GeSe (amorphous), reaction Ge-Se + HCl → Ge-Cl + H-Se of one molecule with one Ge-Se bond, attack on Ge bonded to 1 Se and 3 Ge, at one 2.41 Å bond chosen for a low-energy TS, the leaving Se linking 2 Ge at 113°; transition-state theory on r²SCAN+rVV10 (remark: not checked against measurements; a learned potential made the glass; the attacked bond doesn't fully break; no tunnelling or back reaction); log10 of the pre-exponential factor in s⁻¹ at 25 °C, including the zero-point contribution 13.0; intrinsic rate constant at 400 °C with the molecule in place at the bond (log10 of the value in s⁻¹) 6.5; log10(r/s⁻¹) for the per-bond rate r at 400 °C and an equilibrium gas pressure of 1 bar 4.0; log10 of the pre-exponential factor in s⁻¹ at 400 °C, including the zero-point contribution 12.7; intrinsic rate constant at 900 °C with the molecule in place at the bond (log10 of the value in s⁻¹) 9.0; log10(r/s⁻¹) for the per-bond rate r at 900 °C and an equilibrium gas pressure of 1 bar 4.9